DFT results

We ran PBEsol ΔSCF on r2SCAN+rVV10 geometries on a surface O atom (bonded to Si, and to Mo of the adsorbate; 0.4 Å below the adsorbate-free surface's top heavy atom) beside the adsorbed product of the step O-Mo(NtBu)2(NMe2)* + O → O-Mo(NtBu)2(NMeCH2)* + OH (earlier: Mo(NtBu)2(NMe2)2 binds at O-H and loses NMe2 as HNMe2) on silanol-terminated SiO2 (α-cristobalite, (101) face) with 4.9 single ≡Si–OH sites per nm² (0.61 nm⁻² coverage) (remark: its lab check passed, but had no case like this; the product may have lower forms) and found that its core-level O 1s binding energy (from the vacuum level of the adsorbate-free surface, calibrated to one measured line) is 536.46 eV and its core-level O 1s binding-energy shift (relative to the substrate's own line) is -1.49 eV.